Simulation summary

Formula; Space group; Case; Theory; Remark; Result
BaAgAlH₆; F4̄3m, No. 216; point defect V_{Ag}×, simulation box of 36 atoms; DFT-r2SCAN; -; density of states within about 0.4 eV of the Fermi level 0.097 states/eV per atom
LaScRhSi₂; I4̄m2, No. 119; -; r2SCAN+SOC; -; density of states within about 0.4 eV of the Fermi level 0.415 states/eV per atom
Mo₄BSi; P4/mcc, No. 124; -; DFT-r2SCAN; -; density of states within about 0.4 eV of the Fermi level 0.667 states/eV per atom
Zr2TiC; P-6m2; -; r2SCAN+SOC; doubtful: the average over energy may be far from the value at the Fermi level itself, and can even change the other way; density of states within about 0.4 eV of the Fermi level 0.764 states/eV per atom
Cu3Au-type TiPt₃; -; -; r2SCAN+D3(BJ); -; density of states within about 0.4 eV of the Fermi level 0.665 states/eV per atom
Ti₂Pd₉Al; P4/mmm, No. 123; -; r2SCAN+SOC; -; density of states within about 0.4 eV of the Fermi level 0.442 states/eV per atom
InSbO₂; R3̄m, No. 166; -; DFT-r2SCAN; doubtful; density of states within about 0.4 eV of the Fermi level 0.152 states/eV per atom
L12 Pt₃In; Pm3̄m, No. 221; point defect Al_{Pt}, site fraction 1/24; DFT-PBEsol; -; density of states within about 0.4 eV of the Fermi level 0.551 states/eV per atom
TaMoS₃Te; Pm, No. 6; point defect As_{S} (site 1 of 6), site fraction 1/12; r2SCAN+D3(BJ); -; density of states within about 0.4 eV of the Fermi level 0.464 states/eV per atom
Au₈Ag₃In₂; Cmmm, No. 65; point defect Ge_{In}, site fraction 1/4; DFT-r2SCAN; -; density of states within about 0.4 eV of the Fermi level 0.297 states/eV per atom
AgGa₇; Fm3̄m, No. 225; point defect V_{Ag}×, simulation box of 32 atoms; DFT-PBEsol; -; density of states within about 0.4 eV of the Fermi level 0.403 states/eV per atom
TiFe₆Sn₆; P6/mmm, No. 191; point defect In_{Sn} (site 1 of 3), site fraction 1/18; DFT (LDA); not the ground state; "density of states within about 0.4 eV of the Fermi level 0.986 states/eV per atom; spin polarisation near the Fermi level -25.52 %; net spin moment of the cell 38.78 μB; largest spin moment on one atom 2.090 μB"
WCoPt₂; I4/mmm, No. 139; point defect Hf_{W}, site fraction 1/9; DFT-PBEsol; -; "density of states within about 0.4 eV of the Fermi level 0.969 states/eV per atom; spin polarisation near the Fermi level -27.73 %; net spin moment of the cell 5.918 μB; largest spin moment on one atom 1.054 μB"
CoCuAl₂; Fm3̄m, No. 225; point defect Li_{Cu}, site fraction 1/8; DFT-HSE06; -; density of states within about 0.4 eV of the Fermi level 0.387 states/eV per atom
CaTaPd₆; P4/mmm, No. 123; point defect In_{Pd} (next to 4 Ca and 8 Pd), site fraction 1/24; DFT-PBEsol; doubtful; density of states within about 0.4 eV of the Fermi level 0.178 states/eV per atom
Ru₂Si; Pnma, No. 62; -; HISS; -; density of states within about 0.4 eV of the Fermi level 0.446 states/eV per atom
Ru₂Ni; Cmcm, No. 63; -; SG4; -; density of states within about 0.4 eV of the Fermi level 1.098 states/eV per atom
A15 Cr; -; point defect Al_{Cr} (12-fold site), site fraction 1/32; DFT-r2SCAN; -; density of states within about 0.4 eV of the Fermi level 0.787 states/eV per atom
ordered CdS₀.₂Te₀.₆Se₀.₂; Cm, No. 8; -; DFT-r2SCAN; -; density of states within about 0.4 eV of the Fermi level 0.214 states/eV per atom
Au₃In₄; C2/m, No. 12; point defect V_{Au}× (next to 1 Au and 7 In), simulation box of 28 atoms; r2SCAN+SOC; -; density of states within about 0.4 eV of the Fermi level 0.381 states/eV per atom
TiMoGe₄; C2/m, No. 12; point defect V_{Mo}×, simulation box of 36 atoms; SOGGA; -; density of states within about 0.4 eV of the Fermi level 0.492 states/eV per atom
MgV₂O₄; I4₁/amd, No. 141; point defect Mn_{V}, site fraction 1/8; r2SCAN+rVV10; not the ground state; "density of states within about 0.4 eV of the Fermi level 0.289 states/eV per atom; spin polarisation near the Fermi level 99.62 %; net spin moment of the cell 18 μB; largest spin moment on one atom 3.822 μB"
YbCu4Al8; Immm; -; r2SCAN+SOC; -; density of states within about 0.4 eV of the Fermi level 0.686 states/eV per atom
Y₂PtNi₃Si₄; P4̄m2, No. 115; point defect Sb_{Si} (site 1 of 3), site fraction 1/16; DFT-HSE06; -; density of states within about 0.4 eV of the Fermi level 0.347 states/eV per atom
fluorite-type PtAl2; Fm-3m; Zn substituting for Al, 1 in 16; BEEF-vdW; -; density of states within about 0.4 eV of the Fermi level 0.400 states/eV per atom
Hf2Pt3Ni3; P63/mmc; Y substituting for Hf (site 2 of 2), 1 in 12; DFT-PBEsol; -; density of states within about 0.4 eV of the Fermi level 0.384 states/eV per atom
Ta₇V₆; R3̄m, No. 166; -; r2SCAN+rVV10; -; density of states within about 0.4 eV of the Fermi level 0.953 states/eV per atom
ordered In₁.₅Ga₀.₅S₂Te; Cm, No. 8; point defect V_{In}× (site 3 of 3), simulation box of 30 atoms; DFT-PBEsol; -; density of states within about 0.4 eV of the Fermi level 0.156 states/eV per atom
Mg₄FeCu₁₅In₄; R3m, No. 160; -; DFT-HSE06; -; "density of states within about 0.4 eV of the Fermi level 0.340 states/eV per atom; spin polarisation near the Fermi level -1.59 %; largest spin moment on one atom 3.059 μB"
Ge₇C; Pm, No. 6; point defect Ga_{Ge} (site 3 of 7), site fraction 1/28; DFT (LDA); -; density of states within about 0.4 eV of the Fermi level 0.124 states/eV per atom
Nb₃Mo₅; Im3̄m, No. 229; point defect V_{Nb}×, simulation box of 32 atoms; DFT-r2SCAN; -; density of states within about 0.4 eV of the Fermi level 0.676 states/eV per atom
Ta₃V₈Au; P3m1, No. 156; -; DFT-PBEsol; -; density of states within about 0.4 eV of the Fermi level 1.018 states/eV per atom